- TiMn5Co6 in Immm: DFT (r2SCAN) average Ti Bader charge 1.37 e, average Mn Bader charge 0.43 e, average Co Bader charge -0.59 e
- Li2AgScF6 in R3: DFT (r2SCAN) average Li Bader charge 0.92 e, average Ag Bader charge 0.79 e, average Sc Bader charge 2.23 e, average F Bader charge -0.81 e
- monoclinic hypodiboric acid in P2₁/c, monoclinic: r²SCAN+rVV10 average H Bader charge 0.65 e, average B Bader charge 1.60 e, average O Bader charge -1.45 e
- Y2MnIr3 in P63/mmc: DFT (r2SCAN) average Y Bader charge 1.66 e, average Mn Bader charge 0.57 e, average Ir Bader charge -1.30 e
- Na4GaCl5 in C2/m: DFT (r2SCAN) average Na Bader charge 0.88 e, average Ga Bader charge 0.72 e, average Cl Bader charge -0.85 e
- triclinic C₈H₆O₆Pb in P1̄, triclinic: r²SCAN+rVV10 average Pb Bader charge 1.51 e, average H Bader charge 0.37 e, average C Bader charge 0.48 e, average O Bader charge -1.26 e
- tetragonal AlPtPdNb in P4mm, tetragonal: DFT (r2SCAN) average Nb Bader charge 1.01 e, average Pd Bader charge -1.40 e, average Pt Bader charge -1.68 e, average Al Bader charge 2.08 e
- orthorhombic barium metaniobate in Pbam, orthorhombic: DFT (r2SCAN) average Ba Bader charge 1.67 e, average Nb Bader charge 2.86 e, average O Bader charge -1.23 e
- Ba2Cu12Zn5 in R-3m: DFT (r2SCAN) average Ba Bader charge 1.17 e, average Cu Bader charge -0.22 e, average Zn Bader charge 0.07 e
- triclinic C₁₀H₁₃NO₄ in P1̄, triclinic: r²SCAN+rVV10 average C Bader charge 0.50 e, average H Bader charge 0.08 e, average O Bader charge -1.19 e, average N Bader charge -1.29 e
- monoclinic GaPd₃Y₃ in C2/m, monoclinic: DFT (r2SCAN) average Y Bader charge 1.66 e, average Pd Bader charge -1.52 e, average Ga Bader charge -0.42 e
- TiNi14Zn in P4/mmm: DFT (r2SCAN) average Ti Bader charge 1.42 e, average Ni Bader charge -0.13 e, average Zn Bader charge 0.35 e
- monoclinic Sn₃Ni₇ in C2/m, monoclinic: DFT (r2SCAN) average Ni Bader charge -0.20 e, average Sn Bader charge 0.48 e
- rhombohedral ordered Na₀.₅Li₀.₅CdCl₃ in R3, rhombohedral: DFT (r2SCAN) average Na Bader charge 0.88 e, average Li Bader charge 0.92 e, average Cd Bader charge 1.24 e, average Cl Bader charge -0.71 e
- tetragonal CuPt₃Y₂Si₄ in P4̄m2, tetragonal: DFT (r2SCAN) average Y Bader charge 1.80 e, average Pt Bader charge -2.18 e, average Cu Bader charge -0.19 e, average Si Bader charge 0.78 e
- tetragonal Al₃Zn₄AgCa₂ in P4̄m2, tetragonal: DFT (r2SCAN) average Ca Bader charge 1.39 e, average Ag Bader charge -0.70 e, average Zn Bader charge -0.97 e, average Al Bader charge 0.60 e
- tetragonal Zn₄PtPd₁₅ in P4/mmm, tetragonal: DFT (r2SCAN) average Pd Bader charge -0.14 e, average Pt Bader charge -0.23 e, average Zn Bader charge 0.58 e
- monoclinic BaAgTlI₄ in P2₁/m, monoclinic: r²SCAN+rVV10 average Tl Bader charge 0.64 e, average Ag Bader charge 0.26 e, average Ba Bader charge 1.51 e, average I Bader charge -0.60 e
- orthorhombic potassium calcium triiodide in Cmcm, orthorhombic: r²SCAN+rVV10 average K Bader charge 0.84 e, average Ca Bader charge 1.53 e, average I Bader charge -0.79 e
- Hf2FePdBi2 in I-42d: DFT (r2SCAN) average Hf Bader charge 1.51 e, average Fe Bader charge -0.88 e, average Pd Bader charge -1.25 e, average Bi Bader charge -0.45 e
- orthorhombic Sn₉Mg₂Ba₃ in Immm, orthorhombic: DFT (r2SCAN) average Ba Bader charge 1.24 e, average Mg Bader charge 1.46 e, average Sn Bader charge -0.74 e
- tetragonal USc₂O₆ in P4₂/mnm, tetragonal: DFT (r2SCAN) average Sc Bader charge 2.14 e, average U Bader charge 3.02 e, average O Bader charge -1.22 e
- Al2PuCl8 in C2/c: r²SCAN+rVV10 average Al Bader charge 2.45 e, average Pu Bader charge 1.59 e, average Cl Bader charge -0.81 e
- rhombohedral CaSr₂TeO₆ in R3̄, rhombohedral: DFT (r2SCAN) average Sr Bader charge 1.64 e, average Ca Bader charge 1.58 e, average Te Bader charge 3.44 e, average O Bader charge -1.38 e